Simulation summary

At the transition-state theory on optB88-vdW//r2SCAN+rVV10 level, the reaction OH* + BuPO3H2 → O2P(OH)Bu* + H2O (BuPO3H2 = butylphosphonic acid) on SiOCH model surface of methylated a-SiO2 (2.8 Si-CH3/nm², 1.4 OH/nm²) (1.45 nm² cell, gas at 10 Pa) (remark: r2SCAN+rVV10 missed its lab check on sticking probabilities; one patch of a glass that a learned potential made; the slab may have a lower form) shows a base-10 logarithm of the per-site net rate in s⁻¹ at 150 °C, assuming no competing reactions of 1.4, a base-10 logarithm of the per-site net rate in s⁻¹ at 250 °C, assuming no competing reactions of 1.1, a base-10 logarithm of the per-site net rate in s⁻¹ at 350 °C, assuming no competing reactions of 0.4 and a base-10 logarithm of the per-site net rate in s⁻¹ at 450 °C, assuming no competing reactions of -0.2.
At the transition-state theory on optB88-vdW//r2SCAN+rVV10 level, the reaction Hf(NEtMe)4 → HfC12H32N4(H)* (in which the surface's O-H bond parts, with what it took from the surface in brackets; Hf(NEtMe)4 = tetrakis(ethylmethylamido)hafnium) at a full inhibitor layer of acetylacetone (enol) (bound by Hacac + OH* → C5H7O2* + H2O; 3.3 per nm²) on OH-terminated amorphous HfO2 (6.7 OH nm⁻²) (1.19 nm² cell, gas at 10 Pa) (remark: not checked against measurements; a product has no bond to the surface, and might desorb; crowded by its periodic images; one patch of a glass that a learned potential made; the product can fall back, so it assumes a further step that takes 1 s; with estimated vibrations) shows a base-10 logarithm of the per-site net rate in s⁻¹ at 150 °C, assuming no competing reactions of -22.8, a base-10 logarithm of the per-site net rate in s⁻¹ at 250 °C, assuming no competing reactions of -22.3 and a base-10 logarithm of the per-site net rate in s⁻¹ at 350 °C, assuming no competing reactions of -22.0.
At the transition-state theory on rev-vdW-DF2//r2SCAN+rVV10 level, the reaction N-H* + RuCpEt(CO)2 → N-RuEt(CO)2* + CpH (RuCpEt(CO)2 = dicarbonyl(cyclopentadienyl)(ethyl)ruthenium) at a full inhibitor layer of acetylacetone (enol) (bound by Hacac + NH2* → C5H7O2* + NH3; 3.4 per nm²), less one molecule per cell, on amorphous Si3N4, surface groups: 4.3 NH2/nm² + 4.3 NH/nm² (1.16 nm² cell, gas at 10 Pa) (remark: not checked against measurements; an unconfirmed saddle; its edge-sharing tetrahedra may be unusually reactive; one patch of a glass that a learned potential made; the separated products may be too high; the slab has a lower form; with estimated vibrations) shows a base-10 logarithm of the per-site net rate in s⁻¹ at 150 °C, assuming no competing reactions of -23.7, a base-10 logarithm of the per-site net rate in s⁻¹ at 250 °C, assuming no competing reactions of -19.5 and a base-10 logarithm of the per-site net rate in s⁻¹ at 350 °C, assuming no competing reactions of -16.6.
At the transition-state theory on rev-vdW-DF2//r2SCAN+rVV10 level, the reaction [C4H9O3P]H* + MoO2Cl2 → [C4H9O3P]MoOCl2(OH)* at a full inhibitor layer of butylphosphonic acid (bound by BuPO3H2 → PC4H10O3* + ½ H2; 5.6 per nm²) on pristine TiN(100) (1.78 nm² cell, gas at 10 Pa) (remark: not checked against measurements; a higher saddle may lie on the way; the product can fall back, so it assumes a further step that takes 1 s; with estimated vibrations) shows a base-10 logarithm of the per-site net rate in s⁻¹ at 250 °C, assuming no competing reactions of -39.1, a base-10 logarithm of the per-site net rate in s⁻¹ at 400 °C, assuming no competing reactions of -33.8 and a base-10 logarithm of the per-site net rate in s⁻¹ at 550 °C, assuming no competing reactions of -30.4.
At the transition-state theory on r2SCAN+rVV10 level, the reaction [C4H10O3P]* + Mo(PhEt)2 → [C4H10O3P]Mo(PhEt)* + PhEt (Mo(PhEt)2 = bis(ethylbenzene)molybdenum) at a full inhibitor layer of butylphosphonic acid (bound by BuPO3H2 + OH* → PC4H10O3* + H2O; 5.4 per nm²) on amorphous Al2O3 with 7.2 OH per nm² (1.11 nm² cell, gas at 10 Pa) (remark: not checked against measurements; crowded by its periodic images; from a constrained structure, not a true saddle; one patch of a glass that a learned potential made; the constraint may raise the top; the reference layer relaxed to a lower form; the separated products may be too high; the slab has a lower form; with estimated vibrations) shows a base-10 logarithm of the per-site net rate in s⁻¹ at 150 °C, assuming no competing reactions of -40.4, a base-10 logarithm of the per-site net rate in s⁻¹ at 250 °C, assuming no competing reactions of -33.2 and a base-10 logarithm of the per-site net rate in s⁻¹ at 350 °C, assuming no competing reactions of -28.2.
According to transition-state theory on r2SCAN+rVV10, the reaction MoCl5 → MoCl4* + Cl* at a full inhibitor layer of bis(dimethylamino)dimethylsilane (bound by SiMe2(NMe2)2 → SiC6H17N2* + ½ H2; 1.9 per nm²) on bare (0001) face of ruthenium (1.57 nm² cell, gas at 10 Pa) (remark: not checked against measurements; an unconfirmed saddle; the adsorbed precursor is ionized, so this holds only at about one per cell; the inhibitors move aside, over an unknown barrier; with estimated vibrations) has a base-10 logarithm of the per-site net rate in s⁻¹ at 250 °C, assuming no competing reactions of 4.1, a base-10 logarithm of the per-site net rate in s⁻¹ at 400 °C, assuming no competing reactions of 4.1 and a base-10 logarithm of the per-site net rate in s⁻¹ at 550 °C, assuming no competing reactions of 4.0.
At the transition-state theory on r2SCAN+rVV10 level, the reaction Mo(CO)6 → Mo(CO)5* + CO* at a full inhibitor layer of hexanethiol (bound by HexSH → C6H13* + S* + ½ H2; 2.6 per nm²) on bare (110) face of molybdenum (1.54 nm² cell, gas at 10 Pa) (remark: not checked against measurements; from a constrained structure, not a true saddle; other bonds change too; the inhibitors move aside, over an unknown barrier; the product can fall back, so it assumes a further step that takes 1 s; the top may be a constrained point on the way into the layer; with estimated vibrations) shows a base-10 logarithm of the per-site net rate in s⁻¹ at 150 °C, assuming no competing reactions of -1.7, a base-10 logarithm of the per-site net rate in s⁻¹ at 250 °C, assuming no competing reactions of -1.8 and a base-10 logarithm of the per-site net rate in s⁻¹ at 350 °C, assuming no competing reactions of -2.6.
At the transition-state theory on optB88-vdW//r2SCAN+rVV10 level, the reaction MoCl5 → MoCl4* + Cl* at a full inhibitor layer of acetic acid (bound by AcOH → C2H3O2* + ½ H2; 6.7 per nm²), less one molecule per cell, on bare (111) face of copper (1.48 nm² cell, gas at 10 Pa) (remark: not checked against measurements; from a constrained structure, not a true saddle; the adsorbed precursor is ionized, so this holds only at about one per cell; the inhibitors move aside, over an unknown barrier; the product can fall back, so it assumes a further step that takes 1 s; the top may be a constrained point on the way into the layer; with estimated vibrations) shows a base-10 logarithm of the per-site net rate in s⁻¹ at 250 °C, assuming no competing reactions of 3.9, a base-10 logarithm of the per-site net rate in s⁻¹ at 400 °C, assuming no competing reactions of 0.4 and a base-10 logarithm of the per-site net rate in s⁻¹ at 550 °C, assuming no competing reactions of -2.1.
According to transition-state theory on r2SCAN+rVV10, the reaction HfCl4 → HfCl3* + Cl* at a full inhibitor layer of trimethylamine (bound by NMe3 → C3H8N* + ½ H2; 3.4 per nm²) on bare (110) face of tungsten (1.48 nm² cell, gas at 10 Pa) (remark: not checked against measurements; from a constrained structure, not a true saddle; the inhibitors move aside, over an unknown barrier; the product can fall back, so it assumes a further step that takes 1 s; the top may be a constrained point on the way into the layer; with estimated vibrations) has a base-10 logarithm of the per-site net rate in s⁻¹ at 150 °C, assuming no competing reactions of -2.0, a base-10 logarithm of the per-site net rate in s⁻¹ at 250 °C, assuming no competing reactions of -4.3 and a base-10 logarithm of the per-site net rate in s⁻¹ at 350 °C, assuming no competing reactions of -5.8.
At the transition-state theory on HSE06-D3(BJ)//r2SCAN+rVV10 level, the reaction [C5H13O2Si]* + HfCl4 → Cl* + [C5H13O2Si]HfCl3* at a full inhibitor layer of trimethoxy(propyl)silane (bound by Si(nPr)(OMe)3 + H* → SiC5H13O2* + CH4O; 2.3 per nm²) on hydroxylated ZrO2(-111) in the monoclinic phase, with 4.5 bridging OH/nm² (1.33 nm² cell, gas at 10 Pa) (remark: not checked against measurements; from a constrained structure, not a true saddle; in the adsorbed product the ligand only bridges to the surface; other bonds change too; the constraint may raise the top; the product can fall back, so it assumes a further step that takes 1 s; with estimated vibrations) shows a base-10 logarithm of the per-site net rate in s⁻¹ at 150 °C, assuming no competing reactions of -8.2, a base-10 logarithm of the per-site net rate in s⁻¹ at 250 °C, assuming no competing reactions of -9.4 and a base-10 logarithm of the per-site net rate in s⁻¹ at 350 °C, assuming no competing reactions of -10.1.